Computed values

Q: What does r2SCAN give for ZnCdHg₃S₂Te₃ in Pm?
A: The energy of mixing from Cd2Hg3S2Te3 and Zn2Hg3S2Te3 in the R3m structure is -1.530 meV/atom.

Task: estimate the Stillinger-Weber (force field) result for Zn₃CdHg₆S₄Te₆ in Pm (remark: doubtful: the cell and its end members may not have kept one structure).
Answer: energy of mixing from Cd2Hg3S2Te3 and Zn2Hg3S2Te3 in the R3m structure 10.39 meV/atom